Calculated properties

Q: What does RPBE ΔSCF on r²SCAN+rVV10 geometries give for an S atom (bonded to 4 F, and to 2 Ru of the surface) of intact adsorbed SF4 on Ru(0001) with a quarter monolayer of atomic oxygen adsorbed at hcp hollows in a (2×2) arrangement (areal coverage of 0.99 per square nanometer) (remark: its lab check passed, but had no case like this; at best metastable, as a reacted form is lower; a bond of the surface opens)?
A: The core-level S 2p3/2 binding energy (from the Fermi level, calibrated to one measured line) is 166.57 eV.

Task: estimate the PBEsol ΔSCF on r²SCAN geometries result for a sulfur–magnesium defect pair (S_As–Mg_Ga) in zinc blende gallium arsenide (No. 216) (charge 0, atom: As with 3 Ga at 2.42 to 2.43 Å and 1 Mg at 2.55 Å, 2.5 Å from the defect) (remark: such values missed their lab check; one k-point can split like atoms by about 0.3 eV).
Answer: core-level As 3d binding-energy shift (relative to the perfect crystal) -0.39 eV

Task: estimate the PBEsol ΔSCF on r²SCAN+rVV10 geometries result for a Si atom (in SiH; bonded to H, and to 3 Pd of the surface) of reacted SiH2I2 (split into SiH (on Pd), H (on Pd) and 2 × I (on Pd)) on bare Pd(111) (coverage 0.95 per nm²) (remark: its lab check passed, but had no case like this; other products may be lower).
Answer: core-level Si 2p3/2 binding energy (from the Fermi level, calibrated to one measured line) 99.58 eV

Q: What does hybrid DFT (HSE06) give for a lithium-for-zirconium substitution (Li_Zr) in polar orthorhombic zirconia (remark: the host's gap may be too narrow)?
A: The transition level above valence band (+2/+1) is 0.96 eV, the transition level below conduction band (+2/+1) is 4.57 eV, the transition level above valence band (+1/-1) is 1.28 eV and the transition level below conduction band (+1/-1) is 4.25 eV.

Task: estimate the hybrid DFT (HSE06) result for P on O's site in wurtzite ZnO (P63mc) (net spin 0 μB at charge +7 and 1 μB at charge +6) (remark: it has rearranged away from the named sites; the same atoms are lower as another defect; an unsure charge correction; one vibration describes it poorly; such values missed their lab check).
Answer: Huang Rhys factor (charge +7, from the geometry of charge +6) 71, effective phonon energy (charge +7, along the +7/+6 configuration coordinate) 16 meV and effective phonon energy (charge +6, along the +7/+6 configuration coordinate) 22 meV

Q: What does r²SCAN+rVV10 on r²SCAN geometries give for an extra Ir atom in porous organosilicate glass (SiCOH) with two methyl groups to three Si (charge state q = 0, arithmetic mean over cells) (remark: not checked against measurements; the glass is a bond-switching model; a saddle is unconfirmed)?
A: The barrier to migrate 10 Å from its lowest site is 2.04 eV.

Q: What does DFT (r2SCAN) give for an O atom (neighbours Zn at 1.95 Å (which has 3 O), Zn at 1.96 Å (4 O), Zn at 1.98 Å (5 O), Zn at 1.99 Å (4 O); 2.65 Å from the defect) at an O vacancy (charge 0; the missing O was bonded to 1 Ga and 3 Zn; nearest metals Zn at 1.4 Å, Ga at 1.7 Å, Zn at 1.9 Å, Zn at 2.4 Å and Zn at 3.4 Å) in amorphous GaZnO_x (Ga/Zn = 1/2) (remark: not checked against measurements; a learned potential made the glass; with the core hole its sign may differ)?
A: The initial-state O 1s binding-energy shift (relative to its element's mean in the defect-free film) is -0.32 eV and the initial-state O 1s binding-energy shift (relative to the same atom without the defect) is 0.38 eV.

Task: estimate the optB88-vdW//rev-vdW-DF2 result for dissociation of adsorbed SiH₃N(CH₃)₂ into adsorbed N(CH₃)₂ and SiH₃ on the Si-terminated (112) surface of tetragonal WSi₂ carrying 9.6 CO per nm² (A = 1.24 nm²) (remark: the same calculation in rev-vdW-DF2 missed its lab check on clean surfaces' barriers; the surface itself rearranges; the layer rearranges into a lower form than its reference; an adsorbed state may be short-lived; the layer has a lower arrangement that the search missed; counts from the reactant's rearranged layer; the top may be too high, as its layer is in a higher form than the reactant's; the search may have missed a lower arrangement of the layer; may include a further rebuilding of the surface; the layer is metastable).
Answer: activation barrier from the adsorbed reactant 1.15 eV

Task: estimate the LC-ωPBE-D3(BJ)/SMD//B3LYP-D4 result for the HF-mediated oxidation of the Ge-H linkage of cluster GeH₂(SiH₃)-H (SiGe model) by H₂O₂ in H2O (3 more explicit waters, c(etchant) = 1 mol/L, etchant preassembled, oxidation in one step) (remark: this method missed its lab check).
Answer: Gibbs energy of the reactant complex relative to the separated reactants (25 °C) 22.9 kJ/mol, Gibbs energy of the transition state relative to the separated reactants (Ge-O forms, H-O forms, Ge-H breaks, O-O breaks and H transfer, 25 °C) 171.5 kJ/mol and Gibbs energy of the product complex relative to the separated reactants (25 °C) -350.0 kJ/mol

Task: estimate the r²SCAN molecular dynamics result for the phosphorus recoil atom in GaP (gallium phosphide) (No. 216) (144-atom simulation box at 0 K, 4 bonded Ga neighbours, impulse along [0.75 0.4 1] at 54° to the direction towards one of them, P atom 3.6 Å forward along the recoil axis and 1.3 Å off it) (remark: not checked against measurements; the damage lies in a narrow window, as a stronger kick left none; from the kinematics of one head-on collision with a free atom).
Answer: minimum Xe ion energy to give the threshold recoil (for any lasting damage) 22.2 eV and minimum electron energy to give the threshold recoil (for any lasting damage) 166 keV

Task: estimate the RPBE on r²SCAN+rVV10 geometries result for a shorted capacitor of polar (Pca21) Hf0.5Zr0.5O2 (001) between W(110) electrodes (8 cation planes thick, ordered alloy, bcc W strained to fit the film, abrupt single-domain model, polarization counted from cubic fluorite, with 1/2 F added for each outermost cation at its top interface, polarized away from the top interface) (remark: not checked against measurements).
Answer: out-of-plane electric field in the film (negative if it opposes the polarization) 3.5 MV/cm

Q: What does PBEsol on r²SCAN geometries give for an extra Au atom in amorphous WSi2 (relaxed from the largest voids, mean over sites) (remark: the same calculation in r2SCAN missed its lab check; a learned potential made the glass; other atoms move most in some hops; single hops understate the barrier to diffusion)?
A: The barrier of the easiest single hop is 1.25 eV and the solution energy at the easiest hop's saddle (against bulk Au) is 1.51 eV.

Task: estimate the r²SCAN-D4/SMD//B3LYP-D4 result for Ga–N bond cleavage in Ga(OH)F(H₂O)-NHGa(OH)₂(H₂O) (a cluster model of GaN) by HF together with H₃O⁺ in aqueous solution (explicit solvation by 3 extra waters, 1 molar etchant in preassociated form, bond from metal to entering group formed first) (remark: this method missed its lab check; in ωB97M-V/SMD it lies below a neighboring minimum, so is no barrier from that side; includes the metal's uptake of water; the metal may hold too few waters; forms with a further bridge, which can be much lower, were left out).
Answer: Gibbs energy of the first transition state relative to the separated reactants (Ga-F forms, 25 °C) -43.0 kJ/mol

Task: estimate the HSE06 on r²SCAN+rVV10 geometries result for polar orthorhombic (Pca21) ZrO₂ with Gd on 12.5% of the cation sites and compensating vacancies on 3.12% of the O sites (in-plane cell vectors of the polar phase's (111) plane scaled by 0% biaxial strain, own orientation of lowest energy, one special quasi-random Zr₂₈Gd₄O₆₂ cell) (remark: not checked against measurements; a more distorted form of the stress-free polar phase is lower).
Answer: energy relative to the polar Pca21 film 0.0 meV per formula unit

Q: What does RPBE//rev-vdW-DF2 give for bromine loss from adsorbed CH₃Br (CH₃Br* → CH₃* + Br*) on the Si/Ti-terminated C54-TiSi₂(131) slab with bulk axes a < b < c?
A: The activation barrier from the adsorbed reactant is 0.66 eV and the energy of the transition state relative to the gas-phase reactant is 0.26 eV.

Task: estimate the r²SCAN+rVV10 result for MgCp2 adsorbed on bare monoclinic HfO2(001) (associative (non-dissociative) adsorption at 0.95 nm⁻²) (remark: not checked against measurements; partly dissociated, with a bond stretched by over 18%; the surface is metastable, as it has a lower form; a bond of the surface opens).
Answer: adsorption energy (negative if bound) -2.98 eV

Q: What does G0W0@ωB97X-D3(BJ)//ωB97X-D3(BJ) give for gaseous HfCp2Br (name: bromobis(cyclopentadienyl)hafnium) (remark: not checked against measurements)?
A: The binding energy of occupied level 13 (counted from the highest, with levels of like energy grouped) is 17.7 eV, the binding energy of occupied level 14 (counted from the highest, with levels of like energy grouped) is 18.2 eV, the binding energy of occupied level 15 (counted from the highest, with levels of like energy grouped) is 22.3 eV, the binding energy of occupied level 16 (counted from the highest, with levels of like energy grouped) is 22.7 eV, the binding energy of occupied level 17 (counted from the highest, with levels of like energy grouped) is 27.1 eV and the binding energy of occupied level 18 (counted from the highest, with levels of like energy grouped) is 38.7 eV.

Q: What does HSE06-D3//r²SCAN+rVV10 give for GeH4 adsorbed on a free monolayer of WS2 (coverage 0.72 per nm², intact) (remark: not checked against measurements)?
A: The adsorption energy (negative if bound) is -0.33 eV.

Q: What does ωB97M-V/C-PCM//B3LYP-D4 give for the aqueous reaction Si(NHSiH₃)₂(NH₂)-NH₂ + HF + HCl (Si–N cleavage, silicon nitride cluster model) (3 more waters included explicitly, 1 mol dm⁻³ etchant with its components already associated, proceeds associatively) (remark: this method missed its lab check)?
A: The Gibbs energy of the reactant complex relative to the separated reactants (25 °C) is -29.3 kJ/mol, the Gibbs energy of the first transition state relative to the separated reactants (Si-F forms, 25 °C) is -10.4 kJ/mol, the Gibbs energy of the intermediate relative to the separated reactants (adduct, 25 °C) is -121.2 kJ/mol, the Gibbs energy of the second transition state relative to the separated reactants (Si-N breaks, 25 °C) is -66.3 kJ/mol and the Gibbs energy of the product complex relative to the separated reactants (25 °C) is -163.6 kJ/mol.

Task: estimate the DFT (r2SCAN) result for a carbon-for-silicon substitution (C_Si) in beta-silicon nitride (total magnetic moment 0 μB for q = -2 and 1 μB for q = -3) (remark: one charge is never the lowest (negative U); one vibration describes it poorly; from an extrapolated curve; such values missed their lab check).
Answer: Huang Rhys factor (charge -3, from the geometry of charge -2) 47

Task: estimate the DD-r²SCAN result for a magnesium–boron defect pair (Mg_Si–B_C) in 4H-silicon carbide (quasi-cubic (k) C and Si sites, total magnetic moment 0 μ_B for q = -1 and 1 μ_B for q = -2, metastable configuration for q = -1).
Answer: mass-weighted displacement ΔQ between the charge states (-1/-2) 0.81 amu^½ Å and largest displacement of an atom between the charge states (-1/-2) 0.13 Å

Task: estimate the r²SCAN on HSE06 geometries result for an yttrium–tantalum defect pair (Y_Hf–Ta_Hf) in ordered Hf₀.₅Zr₀.₅O₂ (No. 7) (polar orthorhombic phase, Hf and Zr in alternate (001) planes, charge +1, spin 1/2, about C1 symmetry, nucleus: O with 2 Hf at 2.12 to 2.21 Å, 1 Zr at 2.28 Å and 1 O at 2.33 Å, with the most spin) (remark: a lower, rearranged state exists; in a test radical the isotropic part was over 25% off the all-electron value).
Answer: isotropic ¹⁷O hyperfine coupling a -76.8 MHz and axial ¹⁷O hyperfine coupling b (A∥ = a + 2b) -80.2 MHz

Q: What does DLPNO-CCSD(T)/CBS//B3LYP-D4 plus ωB97M-V/SMD solvation give for the aqueous cleavage of the Si-Si bond of SiF3-SiH2F (a cluster model of silicon) by water (3 further explicit waters, in pure water, associative path) (remark: this method missed its lab check; the change with temperature is unreliable)?
A: The log10 of the Eyring rate per bond in s⁻¹ (80 °C, in pure water) is -2.8 and the log10 of the Eyring rate per bond in s⁻¹ (160 °C, in pure water) is -1.4.

Q: What does DFT (r2SCAN) give for an extra F atom in amorphous Ta36Si14N50 (mean over cells, at the most stable site) (remark: a most stable site has a host atom moved to another place, and a lower one may have been missed; a learned potential made the glass)?
A: The distance from F to the nearest host atom is 2.14 Å and the coordination number of F is 2.7.